DFT results

low-density amorphous InGaZnO4 (5.53 g/cm³), O atom (bonded to 2 In and 2 Zn; 3.65 Å from the defect) at an O vacancy holding two H (charge 0; as two H on metals; the missing O was bonded to 3 In and 1 Ga; nearest metals Ga at 1.9 Å, In at 2.3 Å, In at 2.4 Å, In at 2.8 Å and In at 3.6 Å) / HSE06 on r2SCAN geometries (remark: such values missed their lab check; a learned potential made the glass; includes a lasting rearrangement of the glass) / quadrupole coupling C_Q of ¹⁷O -2.11 MHz